When holes in beta-MgCl2 in P-3m1 is calculated with r2SCAN + spin-orbit coupling, the maximum S²σ/τ at room temperature is 9.4 ×10¹⁰ W/(m K² s), the maximum S²σ/τ at 600 K is 22 ×10¹⁰ W/(m K² s) and the maximum S²σ/τ at 900 K is 39 ×10¹⁰ W/(m K² s).
We ran r2SCAN + spin-orbit coupling on electrons in Sr7Sn(BO3)6 in R-3 and found that its maximum S²σ/τ at room temperature is 3.2 ×10¹⁰ W/(m K² s), its maximum S²σ/τ at 600 K is 8.3 ×10¹⁰ W/(m K² s) and its maximum S²σ/τ at 900 K is 13 ×10¹⁰ W/(m K² s).
When holes in YB4 in P4/mbm is calculated with HSE06 + spin-orbit coupling, the maximum S²σ/τ at room temperature is 0.14 ×10¹⁰ W/(m K² s), the maximum S²σ/τ at 600 K is 1.3 ×10¹⁰ W/(m K² s) and the maximum S²σ/τ at 900 K is 3.6 ×10¹⁰ W/(m K² s).
We ran r2SCAN + spin-orbit coupling on CB electrons in Al<sub>2</sub>SeS<sub>2</sub> in No. 109 and found that its maximum S²σ/τ at room temperature is 2.5 ×10¹⁰ W/(m K² s), its maximum S²σ/τ at 600 K is 9.9 ×10¹⁰ W/(m K² s) and its maximum S²σ/τ at 900 K is 17 ×10¹⁰ W/(m K² s).
We ran HSE06 + spin-orbit coupling on hole carriers in ZrCa<sub>6</sub>S<sub>8</sub> in No. 225 and found that its maximum S²σ/τ at room temperature is 9.6 ×10¹⁰ W/(m K² s), its maximum S²σ/τ at 600 K is 27 ×10¹⁰ W/(m K² s) and its maximum S²σ/τ at 900 K is 39 ×10¹⁰ W/(m K² s).
When electrons in Ag2ZnSnTeS3 in Cm is calculated with HSE06 + spin-orbit coupling, the (S²σ/τ)_max at room temperature subject to abs(S) ≥ 100 μV/K is 1.6 ×10¹⁰ W/(m K² s), the (S²σ/τ)_max at T = 600 K subject to abs(S) ≥ 100 μV/K is 4.3 ×10¹⁰ W/(m K² s) and the (S²σ/τ)_max at T = 900 K subject to abs(S) ≥ 100 μV/K is 12 ×10¹⁰ W/(m K² s).
We ran r2SCAN + spin-orbit coupling on CB electrons in YHSe in No. 187 and found that its maximum S²σ/τ at room temperature is 8.3 ×10¹⁰ W/(m K² s), its maximum S²σ/τ at 600 K is 42 ×10¹⁰ W/(m K² s) and its maximum S²σ/τ at 900 K is 87 ×10¹⁰ W/(m K² s).
When holes in SrSe2O5 in P-1 is calculated with r2SCAN + spin-orbit coupling (remark: The holes are so heavy that they may hop rather than move in bands, which the calculation assumes), the maximum S²σ/τ at room temperature is 3.8 ×10¹⁰ W/(m K² s), the maximum S²σ/τ at 600 K is 4.5 ×10¹⁰ W/(m K² s) and the maximum S²σ/τ at 900 K is 4.4 ×10¹⁰ W/(m K² s).